Simulation summary

## ZnO, vacancy-Sn pair (V_Zn–Sn_Zn), charge +1, spin 1/2, about C1 symmetry, nucleus: Zn with 4 O at 1.94 to 2.00 Å, 2.0 Å from the atom with the most spin
r²SCAN on HSE06 geometries results
remark: the isotropic part lacks core polarization
isotropic ⁶⁷Zn hyperfine coupling a: -20.4 MHz
axial ⁶⁷Zn hyperfine coupling b (A∥ = a + 2b): -2.44 MHz